DFT results

Zn at the fcc Cu Σ5 (310)[001] symmetric tilt GB, substitutional at the most open Cu site, one solute per 0.81 nm² | r2SCAN (remark: this method missed its lab check) | E_seg relative to a substitutional site in bulk Cu (negative if bound) -0.18 eV
Si at the coincidence interface of Cu(111) with N-terminated WC-type TaN(0001), one solute atom per 0.66 nm², matched at 4:3 surface cells, rotated by 30°, TaN strained by -0.6% and -0.6% | r2SCAN (remark: not checked against measurements; an idealized interface, with no sites tried inside the TaN) | solute binding energy at the most stable site relative to a substitutional site in bulk Cu, negative if bound -0.50 eV
Mn at the coincidence interface of Cu(111) with cubic (3C) SiC(111) terminated by Si, solute substitution for Cu at a distance of 1.0 Å from the interface plane, one solute per 0.72 nm², 13:9 surface-cell coincidence, 13.9° rotation, strain on SiC -1.4% and -1.4% | r2SCAN (remark: not checked against measurements; an idealized interface, with no sites tried inside the SiC) | E_seg relative to a substitutional site in bulk Cu (negative if bound) -0.31 eV
Cl segregated to the coincidence interface between Cu(111) and N-terminated wurtzite AlN(000-1), on the most strongly compressed Cu site, 0.72 nm²/solute, 13:9 matched surface cells, rotated 13.9°, AlN strained by -2.2%/-2.2% | r2SCAN (remark: not checked against measurements; an idealized interface, with no sites tried inside the AlN) | E_seg relative to a substitutional site in bulk Cu (negative if bound) -1.47 eV